When Ni2PtF8 (1 0 0) in C2/m (film thickness 9.2 Å) is calculated with PBEsol+DMFT (remark: not the ground state), the largest persistent d-electron local moment in the paramagnet is 1.935 μB and the largest unscreened (instantaneous) d-shell local moment is 1.952 μB.